First-principles data

N2 adsorbed on α-cristobalite SiO2(101) with 4.9 Si-CH3 per nm², coverage 0.61 per nm², intact | r2SCAN+rVV10 (remark: not checked against measurements) | ΔE_ads (negative means binding): -0.10 eV